Computed values

AM05 gives the chromium vanadium molybdenum nitride CrV2MoN4 (P-3m1, trigonal) (P-3m1 ordered phase, 9% dissimilar pairs) (remark: doubtful: it includes the strain energy of another functional's geometry) an energy relative to the P3m1 ordering with 9% unlike pairs of -0.528 meV per atom.